PBEsol on r2SCAN geometries predicts that migration of the molybdenum interstitial in zirconium carbide (Fm-3m) (remark: not checked against measurements) has a migration barrier in all three dimensions of 0.68 eV and a transition-state solution energy of Mo, highest saddle, vs. elemental bulk Mo of 9.37 eV.
DFT-PBEsol predicts that diffusion of the pair of substitutional P and a vacancy on Ni sites along the Σ9 (221)[1-10] symmetric tilt grain boundary in CsCl-type NiAl (remark: not checked against measurements; a lower path may exist) has an energy barrier to migration along [1-10] of 2.12 eV.
RPBE on r2SCAN geometries predicts that migration of the tin interstitial in trinickel silicide (Pm-3m) (remark: not checked against measurements; a lower, disordered structure isn't counted) has a migration barrier in all three dimensions of 1.58 eV and a transition-state solution energy of Sn, highest saddle, vs. elemental bulk Sn of 6.17 eV.
optB86b-vdW on r2SCAN geometries gives Au migration by the interstitial mechanism in ZrB2 (P6/mmm) (remark: not checked against measurements; a lower path may be missing) an in-plane migration barrier, (001) plane of 4.74 eV, an upper bound on the migration barrier for three-dimensional diffusion of 4.92 eV and a direct interstitial hopping barrier (no intermediate substitutional configuration) of 0.35 eV.
optB86b-vdW on r2SCAN geometries predicts that vacancy-assisted osmium migration in purple plague (Fm-3m) (on the Al sublattice, in a pair with one Al vacancy) (remark: not checked against measurements; activation energies built on it missed their lab check) has a migration barrier in all three dimensions of 2.32 eV and an E_saddle,max (solute hops) − E_min (solute–vacancy pair) of 2.32 eV.
RPBE on r2SCAN geometries predicts that vacancy-assisted palladium migration in tantalum disilicide (P6_222) (on the Ta sublattice, in a pair with one Ta vacancy) (remark: not checked against measurements; an upper bound; activation energies built on it missed their lab check) has a migration barrier in all three dimensions of 5.09 eV and an E_saddle,max (solute hops) − E_min (solute–vacancy pair) of 4.46 eV.
DFT-r2SCAN predicts that vacancy-assisted tungsten migration in AlIr (Pm-3m) (on the Al sublattice, in a pair with one Al vacancy) (remark: not checked against measurements; the ideal crystal is unstable in this method; activation energies built on it missed their lab check) has a migration barrier in all three dimensions of 3.72 eV and an E_saddle,max (solute hops) − E_min (solute–vacancy pair) of 3.72 eV.
DFT-r2SCAN gives migration of the manganese interstitial in molybdenum monocarbide (P-6m2) (remark: not checked against measurements) an in-plane migration barrier, (001) plane of 1.68 eV, an upper bound on the migration barrier for three-dimensional diffusion of 3.29 eV and a transition-state solution energy of Mn, highest saddle, vs. elemental bulk Mn of 7.77 eV.
RPBE predicts that diffusion of the interstitial Cu along the Σ5 (210)[001] symmetric tilt grain boundary in rock-salt ZrN (remark: not checked against measurements) has an energy barrier to migration along [001] of 0.77 eV, an energy barrier to migration along [1-20] of 4.46 eV, a lowest-direction migration energy relative to bulk of 0.06 eV and a migration barrier in the easiest direction minus the bulk's, plus the segregation energy of -7.05 eV.
PBEsol on r2SCAN geometries gives vacancy-assisted calcium migration in tungsten (Im-3m) (on the W sublattice, in a pair with one W vacancy) (remark: not checked against measurements) a migration barrier in all three dimensions of 1.93 eV, an E_saddle,max (solute hops) − E_min (solute–vacancy pair) of 0.39 eV and a solute–vacancy binding energy (positive = attractive) of 0.49 eV.
PBEsol on r2SCAN geometries predicts that vacancy-assisted iridium migration in AlOs (Pm-3m) (on the Al sublattice, in a pair with one Al vacancy) (remark: not checked against measurements; an upper bound; activation energies built on it missed their lab check) has a migration barrier in all three dimensions of 4.72 eV and an E_saddle,max (solute hops) − E_min (solute–vacancy pair) of 2.54 eV.
DFT-r2SCAN predicts that migration of the sulfur interstitial in rhombohedral perovskite lanthanum aluminate (path: the lowest for long-range travel along one line, charge +2) (remark: an unconfirmed saddle; not checked against measurements) has an E_mig of 1.80 eV.